* Ba2Li3Ge in R-3m, on the lattice of Ba2Mg3Ge: r²SCAN (remark: without LO-TO splitting) highest-frequency Γ mode without LO–TO splitting 301 cm-1